DFT results

formula; symmetry; case; method; remark; result; experiment
ordered InTe₀.₅S₀.₅; Fmmm, No. 69; +0.8% [001] uniaxial strain; PET-MAD-S 1.6 (machine-learned potential); -; "energy relative to the unstrained cell 0.171 meV/atom; uniaxial stress, positive in tension 0.218 GPa"; -
face-centered cubic platinum; -; -; r2SCAN; -; "density of states within about 0.2 eV of the Fermi level 1.753 states/eV per atom; mean Fermi velocity 4.270 10⁵ m/s; shear modulus (Hill average) 53.22 GPa; Young's modulus (Hill average) 149.9 GPa; elastic constant C11 331.4 GPa; elastic constant C12 243.4 GPa"; shear modulus = 61 GPa (fcc), Young's modulus = 171 GPa (face-centered cubic), C11 = 346.7 GPa (single crystal, 300 K), C12 = 250.7 GPa (single crystal, 300 K)
MoW₃S₂Se₆; -; two-dimensional crystal, under an in-plane biaxial strain of +2%; PW91; doubtful; ionization energy 5.57 eV; -
magnesium germanium phosphide; Pna2₁, No. 33; -; PBE; -; electron effective mass 0.45 electron masses; -
ytterbium monoselenide; Fm-3m, No. 225; in the unit cell of YbS; PBE; doubtful; "mean distance to the nearest neighbour 2.826 Å; mean distance from the Se site to its 6 nearest neighbours 2.826 Å"; -
NaHTeO₄; P2₁/c, No. 14; -; MACE-MPA-0+D3(BJ) (machine-learned potential); -; bulk modulus 16 GPa; -
Si3CGe2; P3m1; -; PBEsol; -; "lattice constant a 3.634 Å; lattice constant c 9.080 Å; density 3.862 g/cm³; mean distance to the nearest neighbour 2.146 Å; shortest distance from Ge to its first shell of neighbours 2.301 Å; longest distance from Ge to its first shell of neighbours 2.378 Å"; -
Fe₂CoMn; P2/m, No. 10; -; PBEsol; -; calculated band gap 0.00 eV; -